First-principles data

## tetragonal Hf2Zn intermetallic (space group I4/mmm), (100) surface plane, 8.0 Å slab
r2SCAN+SOC results
computed energy band gap: 0.00 eV